- NaCu₂AsTe₄ (space group No. 121): r²SCAN E_f -0.20 eV atom⁻¹
- TaCoIrAl (space group No. 47), at the lattice parameters of TaRuIrAl: GGA-PBEsol average DOS within approximately ±0.2 eV of the Fermi level 0.680 states/eV per atom, average band velocity magnitude at E_F 3.778 10⁵ m/s, spin polarization P close to the Fermi level 25.86 %, maximum local spin moment 0.874 Bohr magnetons
- Rb₂NaInF₆ (space group No. 87), +1.2% isotropic strain within the (110) plane: PET-MAD-S 1.6 (machine-learned potential) (remark: doubtful) strain energy per atom 1.309 meV/atom, average in-plane stress (tensile positive) 1.040 GPa
- CaInMnF6 (space group P312): DFT-LDA average DOS within approximately ±0.2 eV of the Fermi level 0.431 states/eV per atom, spin polarization P close to the Fermi level 100 %, maximum local spin moment 3.661 Bohr magnetons
- ScTaB₂ (space group No. 38): SevenNet-l3i5 (machine-learned potential) lowest zone-centre optic mode frequency (negative when imaginary) 197.5 cm-1
- Hf2MnRh (space group P4/mmm): r²SCAN crystallographic density D_x 13.21 g/cm^3, mean nearest-neighbour (NN) spacing 2.738 angstrom, length of lattice vector a 3.183 angstrom, length of lattice vector c 6.389 angstrom, ⟨d_NN⟩ (Mn site, 14-fold coordination) 2.917 angstrom
- pyrite-type magnesium peroxide, +3% [001] uniaxial strain, lateral dimensions fixed: MACE-MPA-0 (machine-learned potential) strain energy per atom 5.126 meV/atom, uniaxial stress σ (positive in tension) 5.428 GPa
- Na₂InGaTe₄ (space group No. 121): GGA-PBEsol V/N 35.6 Å3/atom
- BeCd₃SeTe₃ (space group No. 156): r²SCAN E_f -0.52 eV atom⁻¹
- CsMg₄SbBi₂ (space group No. 123): r²SCAN lowest zone-centre optic mode frequency (negative when imaginary) 40.75 cm-1
- KAlSeTe (space group No. 24): GGA-PBEsol shear sound speed (polycrystalline) 1.479 km s⁻¹, Debye temperature from elastic wave velocities 156.1 K
- PdSnSe₂ (space group No. 166): r²SCAN basal-plane resistivity scaling figure of merit (ρ_0λ) 10.22 10⁻¹⁶ Ω m², out-of-plane (c-axis) ρλ product 9.479 10⁻¹⁶ Ω m²